Within r2SCAN+rVV10, Ga2Fe2S5 [P-3m1] is found to have a V_zz(Fe) of -14.3 ×10²¹ V/m², an EFG asymmetry parameter η at the Fe site of 0.39, a V_zz(Ga) of -6.23 ×10²¹ V/m², an EFG asymmetry parameter η at the Ga site of 0.03, a magnitude of e²qQ/h at the Ga site of 25.8 MHz and a highest NQR transition frequency for Ga of 12.9 MHz.

RhHf3O [Cmcm] was studied in r²SCAN, where its formation energy from the elements equals -1.5 eV per atom.

Within r2SCAN+rVV10, CuSnN2H12O6 [P-1] is found to have a formation energy from the elements of -0.9 eV per atom.

Ir2Sr3Ge2 [Pbcm] was studied in r²SCAN, where its DOS at E_F with SOC equals 0.40 per eV per atom.

Pr8B7Cl7 [P-1] was studied in r²SCAN, where its absorption cross section per unit volume of a small sphere in water from 400 to 700 nm equals 17 μm²/μm³ and its absorption cross section per unit volume of a small sphere in water from 700 to 1350 nm equals 6.9 μm²/μm³.

NiVP2 [Pnma] was studied in r²SCAN, where its mean Bader atomic volume of vanadium equals 8.9 Å³, its mean Bader atomic volume of nickel equals 10.3 Å³ and its mean Bader atomic volume of phosphorus equals 14.9 Å³.

Within r²SCAN, CaRhPd2B [P4/mmm] is found to have a reflectivity for light of wavelength 450 nm of 59 %, a reflectivity for light of wavelength 550 nm of 61 %, a reflectivity for light of wavelength 633 nm of 60 % and a reflectivity for light of wavelength 650 nm of 60 %.

Within r²SCAN, CuDySb2 [P4/nmm] is found to have a D(E_F) of 0.30 per eV per atom.

GeWF6 [R-3] was studied in r2SCAN+U, where its magnetic moment equals 0.0 μB per atom.

Mn7CaO12 [Im-3] was studied in r2SCAN+U, where its average Bader charge of Ca equals 1.63 e, its average Bader charge of Mn equals 1.85 e and its average Bader charge of O equals -1.21 e.

Within r²SCAN, ZrVAs [Pnma] is found to have a bulk resistivity times mean free path along the axis where the product is largest of 94.9 ×10⁻¹⁶ Ω m².

Within r2SCAN+U+rVV10 shifted to the HSE06 gap, C4H9Li2MoNO9 [C2/m] is found to have an energy at which direct absorption first reaches 1 per micrometre of 5.19 eV, a calculated onset energy in excess of the band gap E_g of 0.01 eV, an energy at which direct absorption first reaches 10 per micrometre of 5.49 eV, an optical absorption coefficient for vertical transitions at a wavelength of 589 nm of 0.00 per μm and a theoretical maximum power conversion efficiency of a 0.5 μm thick solar cell from direct absorption of 0.0 %.

Within r²SCAN, ZnCuZr [Immm] is found to have a D(E_F) of 0.53 per eV per atom.

Within r2SCAN+rVV10, AgBiSn2Te4 [P2/m] is found to have a reflectivity for light of wavelength 450 nm of 66 %, a reflectivity for light of wavelength 550 nm of 61 %, a reflectivity for light of wavelength 633 nm of 66 % and a reflectivity for light of wavelength 650 nm of 67 %.

AgPt3Sr2Ge4 [P-4m2] was studied in r²SCAN, where its Pt–Ge nearest-neighbor distance equals 2.51 Å, its Ag–Ge nearest-neighbor distance equals 2.60 Å and its Sr–Ge nearest-neighbor distance equals 3.34 Å.

Y4Co3 [P-3] was studied in r²SCAN, where its formation energy from the elements equals 0.0 eV per atom.

Within r²SCAN, Cd3V2O8 [Cmce] is found to have a V–O nearest-neighbor distance of 1.70 Å and a Cd–O nearest-neighbor distance of 2.21 Å.

Sr2Ir3PdSi4 [P-4m2] was studied in r²SCAN, where its calculated energy gap including spin-orbit interaction equals 0.00 eV.

Within r2SCAN+U, CrK3O4 [Fmm2] is found to have a conduction-band density-of-states effective mass of 7.3 m_0, an effective density of states for electrons at T = 300 K of 4.9e+20 cm⁻³, an energy distance to the next-lowest conduction band with the same spin orientation of 0.85 eV, a hole effective mass m_h* of 13 m_0, a hole DOS mass m_dh of 11 m_0 and an effective density of states for holes at T = 300 K of 9.1e+20 cm⁻³.

Within r2SCAN+rVV10 shifted to the HSE06 gap, Zr6FeBr14 [Cmce] is found to have a long-wavelength refractive index of 2.37, a clamped-ion dielectric permittivity ε(∞) of 5.60, a 589 nm refractive index of 2.71, a Δn(λ → ∞) of 0.027, a double refraction for 589 nm light of 0.063 and an energy at which direct absorption first reaches 1 per micrometre of 2.22 eV.

CrGaF6 [R-3] was studied in r2SCAN+U, where its magnetic moment at the Cr site equals 2.42 μB.

Sr2MnInTe5 [Cmc21] was studied in r2SCAN+rVV10, where its average Bader charge of Sr equals 1.49 e, its average Bader charge of Mn equals 0.97 e, its average Bader charge of In equals 0.81 e and its average Bader charge of Te equals -0.95 e.

PuTl2O2Cl4 [C2/m] was studied in r2SCAN+rVV10, where its CBM effective mass equals 20.00 m_0.

Within r2SCAN+rVV10, La6SbSe3S2 [C2/m] is found to have a mean Bader atomic volume of lanthanum of 23.5 Å³, a mean Bader atomic volume of antimony of 39.7 Å³, a mean Bader atomic volume of selenium of 33.3 Å³ and a mean Bader atomic volume of sulfur of 29.3 Å³.